Computed values

ordered PbTe0.25Se0.75 (space group #221) was studied in GFN1-xTB (tight binding), where its mixing energy relative to PbSe and PbTe in the Fm-3m structure equals 33.23 meV per atom.
A neutral Ba vacancy (next to 8 Ba, 4 Ge and 3 Si) in Ba2GeSi (space group Amm2) (28-atom cell, from the pure elements) was studied in DFT-PBEsol, where its formation energy E_f equals 2.14 eV.
Within HSE06@PBE, As1 Br3 Sr3 (space group #221) is found to have a computed band gap of 2.36 eV.
Within DFT-PBEsol, a neutral Ca-on-Zn antisite in CaHfIrZn (space group F-43m) (32-atom cell, from the pure elements) is found to have a formation energy E_f of 1.82 eV.
Within DFT-PBE, Al1 C2 Zr1 (110) (space group #123) (11.4 Å thick layer) is found to have a density of states within about 0.2 eV of the Fermi energy of 0.619 states/eV per atom.
GaInO3 (space group R-3) was studied in DFT-PBE, where its cell parameter a equals 5.296 Å, its cell parameter along the c axis equals 14.29 Å, its ρ equals 6.673 g/cm³, its mean nearest-neighbor separation equals 2.009 Å and its mean bond length at the In site for 6-fold coordination equals 2.219 Å.
Within HSE06@PBE, ordered Ta0.25Nb0.75NO (space group #8) is found to have a computed band gap of 3.14 eV.
N3 Sc2 Y1 (space group #164) was studied in DFT-PBEsol, where its cell parameter a equals 3.256 Å, its cell parameter along the c axis equals 7.974 Å, its ρ equals 5.008 g/cm³, its mean nearest-neighbor separation equals 2.287 Å and its minimum distance between any two atoms equals 2.270 Å.